Simulation summary

With r2SCAN+rVV10, we obtain for a free-standing (101) slab of polar orthorhombic (Pca21) Hf$_{0.5}$Zr$_{0.5}$O$_2$ with 8 cation layers (polar axis c, Hf and Zr in alternate planes, at +1.5% biaxial strain, bare) (remark: not checked against measurements; it may have no barrier to the lower form; only metastable) a mean nearest-neighbor cation–anion distance in cation layer 1 from the polarization's positive face of 2.057 Å, a mean nearest-neighbor cation–anion distance in cation layer 2 from the polarization's positive face of 2.135 Å, a mean nearest-neighbor cation–anion distance in cation layer 3 from the polarization's positive face of 2.142 Å, a mean nearest-neighbor cation–anion distance in cation layer 4 from the polarization's positive face of 2.132 Å, a mean nearest-neighbor cation–anion distance in cation layer 5 from the polarization's positive face of 2.128 Å and a mean nearest-neighbor cation–anion distance in cation layer 6 from the polarization's positive face of 2.138 Å. With r2SCAN+rVV10, we obtain for a freestanding anatase (I41/amd) TiO$_2$ (001) slab with 6 cation layers (at +2% biaxial strain, bare) (remark: not checked against measurements) a ⟨d$_{bond}$⟩ in cation layer 1 from the surface (both faces averaged) of 1.871 Å, a ⟨d$_{bond}$⟩ in cation layer 2 from the surface (both faces averaged) of 1.956 Å and a ⟨d$_{bond}$⟩ in cation layer 3 from the surface (both faces averaged) of 1.959 Å. With r2SCAN+rVV10, we obtain for a free-standing (111) film of 3 cation layers cut from polar orthorhombic (Pca21) ZrO2 (polar axis c, with 4 H2O taken up on each face and 1 × (H⁺ taken off on the positive face and H⁺ added on the negative face) per 46 Å² cell) (remark: not checked against measurements) a mean nearest-neighbor cation–anion distance in cation layer 1 from the polarization's positive face of 2.154 Å, a mean nearest-neighbor cation–anion distance in cation layer 2 from the polarization's positive face of 2.147 Å and a mean nearest-neighbor cation–anion distance in cation layer 3 from the polarization's positive face of 2.147 Å. With r2SCAN+rVV10, we obtain for a free-standing (010) slab of polar orthorhombic (Pca21) HfO$_2$ with 2 cation layers (polar axis c, with 2 H2O taken up on each face per 26 Å² cell) (remark: not checked against measurements) a ⟨d$_{bond}$⟩ in cation layer 1 from the surface (both faces averaged) of 2.121 Å. With r2SCAN+rVV10, we obtain for a freestanding (100)-oriented film of rocksalt GaN (Fm-3m, 6 cation layers thick) (bare) (remark: not checked against measurements) a ⟨d$_{bond}$⟩ in cation layer 1 from the surface (both faces averaged) of 2.100 Å, a ⟨d$_{bond}$⟩ in cation layer 2 from the surface (both faces averaged) of 2.109 Å and a ⟨d$_{bond}$⟩ in cation layer 3 from the surface (both faces averaged) of 2.107 Å. Calculations on a free-standing (11-20) film of 3 cation layers cut from wurtzite (P63mc) ZnO (bare) with r2SCAN+rVV10 (remark: not checked against measurements) yield a ⟨d$_{bond}$⟩ in cation layer 1 from the surface (both faces averaged) of 1.895 Å and a ⟨d$_{bond}$⟩ in cation layer 2 from the surface (both faces averaged) of 1.970 Å.